ordered TiSi0.5Ge0.5 (space group Pmmm, no. 47), -0.5% biaxial strain in the (001) plane; TPSS; density of states within about 0.2 eV of the Fermi level 0.578 states/eV per atom
As8 Eu1 La3 Pt5 (space group Amm2, no. 38); PBE+U; largest spin moment on one atom 6.710 μB
Al7As3PSb3 (space group P1); PET-OMat-S+D3(BJ) (machine-learned potential); volume 24.8 Å³ per atom
Ti2ZrNbGe2Si6 (space group C222); r²SCAN; volume 15.2 Å³ per atom